Calculated properties

1. LiBi2VO6 (R3): r²SCAN, static, by perturbation theory powder-averaged static SHG coefficient 17.30 pm/V, max. static d_eff (all polarizations parallel) 25.55 pm/V
2. Cs2Te2S (No. 9): r²SCAN, static, by perturbation theory powder-averaged static SHG coefficient 403.05 pm/V, max. static d_eff (all polarizations parallel) 936.27 pm/V
3. Zn5As2S10 (No. 21): r²SCAN, static, by perturbation theory powder-averaged static SHG coefficient 14.50 pm/V, max. static d_eff (all polarizations parallel) 19.81 pm/V
4. LiGaP2S6 (R3): r²SCAN, static, by perturbation theory powder-averaged static SHG coefficient 2.58 pm/V, max. static d_eff (all polarizations parallel) 3.55 pm/V
5. AlSbSe3 (Cmc21): r²SCAN, static, by perturbation theory powder-averaged static SHG coefficient 26.12 pm/V, max. static d_eff (all polarizations parallel) 37.39 pm/V
6. LiSbP2S6 (No. 146): r²SCAN, static, by perturbation theory powder-averaged static SHG coefficient 19.03 pm/V, max. static d_eff (all polarizations parallel) 27.34 pm/V
7. Be2(BO3)(OH)·H2O (No. 1): r²SCAN, static, by perturbation theory powder-averaged static SHG coefficient 0.65 pm/V, max. static d_eff (all polarizations parallel) 1.30 pm/V
8. ZnGa12As2Te13 (No. 8): r²SCAN, static, by perturbation theory powder-averaged static SHG coefficient 63.34 pm/V, max. static d_eff (all polarizations parallel) 124.44 pm/V
9. BaSnP2S6 (P21): r²SCAN, static, by perturbation theory powder-averaged static SHG coefficient 5.92 pm/V, max. static d_eff (all polarizations parallel) 9.61 pm/V
10. Sr2(NO3)(OH)3 (No. 189): r²SCAN, static, by perturbation theory powder-averaged static SHG coefficient 0.33 pm/V, max. static d_eff (all polarizations parallel) 0.48 pm/V
11. LiSrVO4 (No. 82): r²SCAN, static, by perturbation theory powder-averaged static SHG coefficient 3.52 pm/V, max. static d_eff (all polarizations parallel) 4.80 pm/V
12. NaAsS2 (No. 9): r²SCAN, static, by perturbation theory powder-averaged static SHG coefficient 27.58 pm/V, max. static d_eff (all polarizations parallel) 63.79 pm/V